Computed values

With PBEsol+D3(BJ), we obtain for NiAs-type baria (P63/mmc before relaxation) an energy relative to the rocksalt structure of -1.97 meV/atom.

Calculations on SrO (strontium monoxide) (space group No. 194) (wurtzite starting geometry) with r2SCAN+D3(BJ) yield an energy relative to the rocksalt structure of 104.6 meV/atom.

Calculations on zinc-blende titanium(III) nitride with MEAM (force field) yield an energy relative to the rocksalt structure of 1752 meV/atom.

With WC, we obtain for RbCl (rubidium chloride) (space group No. 160) (remark: doubtful: it includes the strain energy of another functional's geometry) an energy relative to the rocksalt structure of 23.02 meV/atom.

Calculations on RbI (rubidium iodide) (space group No. 216) with r²SCAN yield an energy relative to the rocksalt structure of 136.7 meV/atom.

Calculations on MgO (space group F-43m) with PBEsol yield an energy relative to the rocksalt structure of 151.3 meV/atom.

Calculations on CaO (burnt lime) (space group No. 221) with OFR2 yield an energy relative to the rocksalt structure of 466.6 meV/atom.